Compound; Space group; Case; Functional; Remark; Ionization energy [eV]
(100)-oriented monoclinic Zn2Cr3O8 surface; C2/m; 4.7 Å film; HSE06; -; 6.6
NiV2O6; Amm2; (010) surface, 10.7 Å film; PBEsol; -; 7.0
(110)-oriented cubic Fr2KAlCl6 surface; Fm-3m; 7.5 Å film; N12-SX; -; 7.0
(100)-oriented tetragonal Cs4RhO4 surface; I4/m; 4.3 Å film; HSE06; not the ground state; 2.8
(010)-oriented monoclinic Sr2FeNbO6 surface; P21/c; 11.1 Å film; HSE06; not the ground state; 6.3
monoclinic Mo2S3Te; C2/m; two-dimensional structure, 3 layers; HSE12s; doubtful; 4.8
Cr2O3; -; (010) slab, about 8 Å thick; r2SCAN; not the ground state; 4.4
PdSeO3; -; V_Se× in a sheet, 40-atom cell; r2SCAN; doubtful; 5.6
(100)-oriented tetragonal TiGeO4 surface; I-4m2; 7.4 Å film; r2SCAN+SOC; -; 7.6
Mg2CdHgTe4; P3m1; (11-20) surface, 6.9 Å film; PBEsol; -; 5.5
(010)-oriented monoclinic CdZn4S2Te3 surface; Cm; 4.2 Å film; HISS; -; 6.5
Li4CuNCl2; Immm; (100) surface, 9.0 Å film; HSEsol; -; 3.4